Calculated properties

rev-vdW-DF2 gives Mo3 Se1 Te7 W1 [P3m1, trigonal] (ε_biax = +1.5% in the (0001) plane) (remark: doubtful: the gap is so narrow that the bands may be inverted) a hole mass (harmonic mean over directions) of 1.103 m_e.
HSE06@PBE gives InAl2N3 [Cmc21] (+1.5% uniaxial strain along [001]) a computed band gap of 2.6 eV.